rev-vdW-DF2 predicts that Mo3VSe4Te4 (space group Pm) has an average volume per atom of 22.9 A^3/atom.
PBEsol gives Ca2 Ge1 Mg2 Si1 (space group Pmc2_1, no. 26) an average volume per atom of 22.5 A^3/atom.